First-principles data

formula, symmetry, case, method, remark, mean Fermi velocity [10⁵ m/s]
HfSTe, #156, -, PBE+rVV10L, -, 3.700
L12 In3Sc, -, "ε = -3.6% along [111], all other strain components zero", DFT (LDA), doubtful, 5.681
VPt3, Pm-3m, "-1.5% biaxial strain in the (111) plane, other dimensions held", DFT-r2SCAN, doubtful, 3.142
TaWC2, R-3m, -, DFT-PBE, -, 7.353